DFT results

compound & case & functional & remark & average length of the bonds undergoing the stretching vibration [angstrom] \\
\hline
α-cristobalite SiO$_2$(101) at a coverage of 4.9 NH$_2$ nm⁻² & band of the antisymmetric N-H stretch of NH2 bonded to Si (2 modes per cell) at the reacting site after the step N-H* + HfCl4 → N-HfCl3* + HCl, 1.6 nm² cell & rev-vdW-DF2 & one of several forms of this termination; the product may have lower forms & 1.024 \\